* SiCl3F on the mixed nickel/silicon-terminated NiSi (111) surface: rev-vdW-DF2 ΔE_ZPE,ads 0.02 eV, q_Bader(ads) -0.04 e, work function change upon adsorption at one adsorbate per 1.16 nm² 0.03 eV, maximum harmonic vibrational wavenumber of the adsorbate 899 cm⁻¹
* BBr3* on Mo(110): rev-vdW-DF2 (remark: some starts fell apart, so it may be short-lived) ΔE_ZPE,ads 0.01 eV, q_Bader(ads) -0.13 e, work function change upon adsorption at one adsorbate per 1.12 nm² -0.64 eV, maximum harmonic vibrational wavenumber of the adsorbate 797 cm⁻¹
* AlI on the mixed aluminum/scandium-terminated Al3Sc (111) surface: rev-vdW-DF2 ΔE_ZPE,ads 0.04 eV, q_Bader(ads) -0.17 e, work function change upon adsorption at one adsorbate per 1.16 nm² 0.44 eV, maximum harmonic vibrational wavenumber of the adsorbate 390 cm⁻¹
* AlCl2I adsorbed on Al/Ni-terminated NiAl(110): rev-vdW-DF2 (remark: a pose with a barely broken bond is lower; some starts fell apart, so it may be short-lived) ΔE_ZPE,ads 0.01 eV, q_Bader(ads) -0.07 e, work function change upon adsorption at one adsorbate per 0.94 nm² 0.32 eV, maximum harmonic vibrational wavenumber of the adsorbate 477 cm⁻¹
* ZnCl2* on Co(0001): rev-vdW-DF2 (remark: some starts fell apart, so it may be short-lived) ΔE_ZPE,ads 0 eV, q_Bader(ads) -0.33 e, work function change upon adsorption at one adsorbate per 0.85 nm² 0.10 eV, maximum harmonic vibrational wavenumber of the adsorbate 313 cm⁻¹
* cyclo-CH(CH2CH3)CH2CH2CH2CH2 adsorbed on Ir(211): rev-vdW-DF2 ΔE_ZPE,ads -0.12 eV, q_Bader(ads) 0.13 e, work function change upon adsorption at one adsorbate per 1.09 nm² -1.02 eV, maximum harmonic vibrational wavenumber of the adsorbate 3028 cm⁻¹
* Al(N(CH3)2)(CH3)2* on Al-terminated Al3Ta(110): rev-vdW-DF2 (remark: some starts fell apart, so it may be short-lived) ΔE_ZPE,ads 0.05 eV, q_Bader(ads) -0.79 e, work function change upon adsorption at one adsorbate per 1.4 nm² -0.34 eV, maximum harmonic vibrational wavenumber of the adsorbate 3005 cm⁻¹
* SiCl3N(C(CH3)(NCH(CH3)2))(CH(CH3)2)* on CoSi2(111) (Si termination): rev-vdW-DF2 (remark: a lower, chelated state may have been missed) ΔE_ZPE,ads -0.01 eV, q_Bader(ads) -0.08 e, work function change upon adsorption at one adsorbate per 1.49 nm² -0.13 eV, maximum harmonic vibrational wavenumber of the adsorbate 3064 cm⁻¹
* MoI4 adsorbed on Mo/Si-terminated tetragonal MoSi2(110): rev-vdW-DF2 ΔE_ZPE,ads 0.02 eV, q_Bader(ads) -0.80 e, work function change upon adsorption at one adsorbate per 1.25 nm² 0.21 eV, maximum harmonic vibrational wavenumber of the adsorbate 213 cm⁻¹
* CH3CH(CH3)OH on the mixed nitrogen/titanium-terminated TiN (100) surface: rev-vdW-DF2 ΔE_ZPE,ads 0.04 eV, q_Bader(ads) -0.04 e, work function change upon adsorption at one adsorbate per 1.07 nm² -0.46 eV, maximum harmonic vibrational wavenumber of the adsorbate 3487 cm⁻¹
* PH3 adsorbed on Si-terminated PtSi(011) (axes b < a < c): rev-vdW-DF2 ΔE_ZPE,ads 0.08 eV, q_Bader(ads) 0.02 e, work function change upon adsorption at one adsorbate per 1.58 nm² -0.71 eV, maximum harmonic vibrational wavenumber of the adsorbate 2374 cm⁻¹
* SiF4 adsorbed on the Si-terminated NbSi2(10-12) surface: rev-vdW-DF2 ΔE_ZPE,ads 0.02 eV, q_Bader(ads) -0.06 e, work function change upon adsorption at one adsorbate per 1.53 nm² -0.03 eV, maximum harmonic vibrational wavenumber of the adsorbate 982 cm⁻¹
* MoOCl2 adsorbed on the Si-terminated Mo3Si(110) surface: rev-vdW-DF2 (remark: some starts fell apart, so it may be short-lived) ΔE_ZPE,ads 0.03 eV, q_Bader(ads) -1.46 e, work function change upon adsorption at one adsorbate per 1.35 nm² 0.72 eV, maximum harmonic vibrational wavenumber of the adsorbate 541 cm⁻¹
* CH3CHNCH3 adsorbed on Cu(111): rev-vdW-DF2 ΔE_ZPE,ads 0.03 eV, q_Bader(ads) 0.03 e, work function change upon adsorption at one adsorbate per 0.9 nm² -1.36 eV, maximum harmonic vibrational wavenumber of the adsorbate 3018 cm⁻¹
* Al(CH3CH(CH2)CH3)2(CH2CHCH2) adsorbed on Al/Rh-terminated RhAl(110): rev-vdW-DF2 (remark: a bond is so stretched that an adsorbate may be little more than its pieces) ΔE_ZPE,ads 0 eV, q_Bader(ads) 0.23 e, work function change upon adsorption at one adsorbate per 1.77 nm² -0.35 eV, maximum harmonic vibrational wavenumber of the adsorbate 3098 cm⁻¹
* CF3CHO* on Rh(211): rev-vdW-DF2 ΔE_ZPE,ads 0.01 eV, q_Bader(ads) -0.53 e, work function change upon adsorption at one adsorbate per 1.07 nm² 0.41 eV, maximum harmonic vibrational wavenumber of the adsorbate 2806 cm⁻¹
* HCN adsorbed on the Al-terminated RuAl(100) surface: rev-vdW-DF2 ΔE_ZPE,ads 0.06 eV, q_Bader(ads) -2.11 e, work function change upon adsorption at one adsorbate per 1.07 nm² 0.20 eV, maximum harmonic vibrational wavenumber of the adsorbate 2505 cm⁻¹
* SiI3N(C(CH3)(NCH(CH3)2))(CH(CH3)2)* on NiSi2(111) (Si termination): rev-vdW-DF2 (remark: a lower, chelated state may have been missed) ΔE_ZPE,ads -0.02 eV, q_Bader(ads) 0.00 e, work function change upon adsorption at one adsorbate per 1.54 nm² -0.15 eV, maximum harmonic vibrational wavenumber of the adsorbate 3058 cm⁻¹
* adsorbed C2H4 on the Ni-terminated (100) surface of δ-Ni2Si (axis convention b < a < c): rev-vdW-DF2 ΔE_ZPE,ads 0.06 eV, q_Bader(ads) -0.08 e, work function change upon adsorption at one adsorbate per 1.05 nm² -0.32 eV, maximum harmonic vibrational wavenumber of the adsorbate 3130 cm⁻¹
* N(CH3)3* on Ru(0001): rev-vdW-DF2 ΔE_ZPE,ads 0.04 eV, q_Bader(ads) 0.08 e, work function change upon adsorption at one adsorbate per 1.02 nm² -1.18 eV, maximum harmonic vibrational wavenumber of the adsorbate 2973 cm⁻¹
* chd adsorbed on Si-terminated C49-TiSi2(021) (axes a < c < b), chd: 1,3-cyclohexadiene: rev-vdW-DF2 ΔE_ZPE,ads 0.02 eV, q_Bader(ads) -1.15 e, work function change upon adsorption at one adsorbate per 1.36 nm² -0.63 eV, maximum harmonic vibrational wavenumber of the adsorbate 2962 cm⁻¹
* adsorbed I atom on CoSi(100) with mixed Co–Si termination: rev-vdW-DF2 ΔE_ZPE,ads 0.01 eV, q_Bader(ads) -0.29 e, work function change upon adsorption at one adsorbate per 1.17 nm² 0.13 eV, maximum harmonic vibrational wavenumber of the adsorbate 117 cm⁻¹
* CH3CCH adsorbed on the Si-terminated Mo5Si3(110) surface: rev-vdW-DF2 ΔE_ZPE,ads 0.09 eV, q_Bader(ads) -1.49 e, work function change upon adsorption at one adsorbate per 1.01 nm² -0.50 eV, maximum harmonic vibrational wavenumber of the adsorbate 3019 cm⁻¹
* Al(Me-amd)(CH3)2 adsorbed on Al-terminated θ-CuAl2(001), Me-amd: N,N'-dimethylacetamidinate: rev-vdW-DF2 (remark: some starts fell apart, so it may be short-lived) ΔE_ZPE,ads 0.03 eV, q_Bader(ads) -1.65 e, work function change upon adsorption at one adsorbate per 1.46 nm² -0.25 eV, maximum harmonic vibrational wavenumber of the adsorbate 3009 cm⁻¹